1T-VSe2, vanadium-site Sb, 1 out of 9 | PBEsol+DMFT | largest lasting moment of a d shell in the paramagnet 0.713 μB | largest instantaneous moment of a d shell 2.029 μB